First-principles data

## LaLu5IrSe2 [Amm2]
BEEF-vdW results
remark: doubtful: it includes the strain energy of another functional's geometry
formation energy per atom: -0.77 eV/atom

## In3Ga4P4As3 [R3m]
r2SCAN-L results
remark: doubtful: it includes the strain energy of another functional's geometry
formation energy per atom: -0.37 eV/atom

## Mo4Cr3WMn4Ga4 [P-43m]
PBEsol results
magnetization M: 0.49 μB per atom

## NaBaAgHfS4 [I-4]
PET-OMat-S (machine-learned potential) results
remark: without LO-TO splitting
highest-frequency Γ mode without LO–TO splitting: 364 cm-1